Calculated properties

According to HSE, a defect pair of Ga-site Si and a Ga monovacancy in wurtzite GaN [P6_3mc] (charge 0, spin 1, about C1 symmetry, nucleus: Ga with 4 N at 1.93 to 1.95 Å, 3.89 Å from the atom with the most spin) (remark: the ground state is unsure) has a quadrupole coupling eQVzz/h of ⁶⁹Ga of 9.97 MHz, a field-gradient asymmetry η of 0.79, a net spin on the atom (in its Voronoi cell) of -0.002 electrons, a net s spin on the atom (in its PAW sphere) of -0.005 electrons, a net p spin on the atom (in its PAW sphere) of -0.010 electrons and a net d spin on the atom (in its PAW sphere) of 0.010 electrons.